DFT results

Within HSE06, the (110) surface of HgMnK2Cl6 [P-1] (3.6 Å film) (remark: not the ground state) is found to have an ionization potential of 6.15 eV.
Within r²SCAN, the (11-20) surface of ordered Ga0.75Al0.25As0.75Sb0.25 [R3m] (6.1 Å film) is found to have an ionization potential of 5.22 eV.
The (11-20) surface of AlRbPH [P63mc] (7.9 Å film) was studied in HSE06, where its ionization potential equals 3.96 eV.
Within HSE06, the (110) surface of NdCrO4 [I41/amd] (5.1 Å film) is found to have an ionization potential of 6.45 eV.
A sheet of Hf3S3Se2Te was studied in HSE06 (remark: doubtful), where its ionization potential equals 6.01 eV.
Within r²SCAN, the (010) surface of BiPbO2F [P21/m] (7.7 Å film) is found to have an ionization potential of 5.22 eV.
The (110) surface of HfZnN2 [I-42d] (8.3 Å film) was studied in HSE06, where its ionization potential equals 4.47 eV.
The (11-20) surface of CrCsTe2 [R-3m] (8.3 Å film) was studied in r2SCAN+rVV10, where its ionization potential equals 3.49 eV.
The (010) surface of calcium tungsten oxide (CaWO4) [P2/c] (17.3 Å film) was studied in MGGAC, where its ionization potential equals 7.51 eV.
The (100) surface of Cu2InAlTe4 [I-4] (15.2 Å film) was studied in r²SCAN, where its ionization potential equals 4.83 eV.
Within HISS, a sheet of GaSe2 [P-1] (4 layers) is found to have an ionization potential of 5.56 eV.
A (110) film of strontium hexafluorotitanate (SrTiF6) (about 9 Å thick (on the ordered crystal's own axes)) was studied in r²SCAN, where its ionization potential equals 8.40 eV.
Within SCAN, the (101) surface of rutile stannic oxide (5.3 Å film) is found to have an ionization potential of 7.58 eV. Experimentally, SnO2 (P42/mnm) has an ionisation energy of 7.9 eV.
Within r²SCAN, the (100) surface of Hg2AgBSe4 [I-4] (14.4 Å film) is found to have an ionization potential of 5.66 eV.
Within HSE06, the (100) surface of KLi2F3 [I4/mmm] (3.8 Å film) is found to have an ionization potential of 8.59 eV.
The (010) surface of ordered Sn0.5Ge0.5Se0.5Te0.5 [Cc] (8.4 Å film) was studied in LDA, where its ionization potential equals 4.84 eV.
Within r²SCAN, the (110) surface of ordered Cs0.8K0.2Au [P4/mmm] (5.9 Å film) is found to have an ionization potential of 3.37 eV.
Within GGA-PBEsol, the (100) surface of Ba2TeH2 [I4/mmm] (13.0 Å film) is found to have an ionization potential of 2.35 eV.
The (100) surface of IrTaO4 [C2/m] (5.9 Å film) was studied in MS0, where its ionization potential equals 6.48 eV.
The (010) surface of strontium disulfide (SrS2) [C2/c] (6.7 Å film) was studied in r2SCAN+rVV10, where its ionization potential equals 4.09 eV.
Within HSE06, the (010) surface of Cd4ZnSe2Te3 [Imm2] (4.4 Å film) is found to have an ionization potential of 5.88 eV.
The (10-11) surface of BaBi2O6 [P-31m] (7.4 Å film) was studied in GGA-PBEsol, where its ionization potential equals 6.53 eV.
Within r2SCAN+rVV10, the (001) surface of FeMgF4 [C2/c] (3.6 Å film) is found to have an ionization potential of 5.54 eV.
The (010) surface of AlIn2NP2 [Imm2] (9.8 Å film) was studied in HLE16, where its ionization potential equals 5.74 eV.
The (001) surface of calcium peroxide (CaO2) [Immm] (11.4 Å film) was studied in HSEsol, where its ionization potential equals 4.85 eV.
The (11-20) surface of HNiOCl [P63mc] (5.0 Å film) was studied in r²SCAN, where its ionization potential equals 6.55 eV.
The (110) surface of RhTiAs [F-43m] (10.3 Å film) was studied in SCAN+rVV10, where its ionization potential equals 4.23 eV.
Within HSE06, the (110) surface of fluorite neptunium(IV) oxide (9.4 Å film) is found to have an ionization potential of 4.28 eV.
The (11-20) surface of AlBNP [P3m1] (4.7 Å film) was studied in r²SCAN, where its ionization potential equals 5.56 eV.
A (100) film of Rb2NiH4 (about 9 Å thick (on the ordered crystal's own axes), with F for the outermost H) was studied in HSE12, where its ionization potential equals 5.77 eV.
The (11-20) surface of CuBiS2 [R-3m] (10.4 Å film) was studied in WC, where its ionization potential equals 4.86 eV.
Within HSE06, the (010) surface of HfGeN2O [Cc] (6.2 Å film) (remark: doubtful: the cells may differ in a second way, such as a distortion that only some of them made, so their differences needn't come from the stated change) is found to have an ionization potential of 6.29 eV.